Within HSE06, Cs₂RbKCd₄P₄ [C2/m] is found to have an energy of mixing from CsKCd2P2 and CsRbCd2P2 in the P-3m1 structure of 1.883 meV/atom.